formula; symmetry; case; method; remark; result
Sr2Au (001); Pnnm, no. 58; 6.7-Å-thick slab; DFT (PBEsol); -; E_surf 0.56 J/m²
RbCuFCl2; I4/mcm; (100) surface, 7.3 Å film; r²SCAN+D4; -; calculated E_gap 0.00 eV
Cd6S2SeTe3; P3m1, no. 156; neutral Te-on-S antisite defect (site 2 of 2), 36-atom cell, μi = μi(pure element); r²SCAN+D3(BJ); -; ΔEf 0.45 eV
Tl2MnSnCl6; R-3, no. 148; -; DFT (PBEsol); not the ground state; volume per atom 27.5 Å³/atom